DFT results

When CaNb2O6 (space group C2/m) is calculated with r2SCAN+rVV10, the magnetic moment is 0.0 μB/atom.